NaAuClI (Pmm2, orthorhombic)
functional: HSE06@PBE
calculated Eg: 1.80 eV

RbSbRu2O6 (P4/mmm, tetragonal)
functional: optB86b-vdW
remark: doubtful: it includes the strain energy of another functional's geometry
formation energy: -1.21 eV per atom